Computed values

crystal, symmetry, system, method, remark, density of states within about 0.2 eV of the Fermi level [states/eV per atom]
tetragonal LiCuPbN2, "P-4m2, tetragonal", under an applied pressure of 8 GPa, DFT (PBEsol), doubtful, 0.126